Ga4 Lu1 Ti2 [I4/mmm] (under uniaxial strain of +2.4% in the [001] direction) was studied in HSE06 (remark: without LO-TO splitting), where its top optical phonon equals 285 cm-1.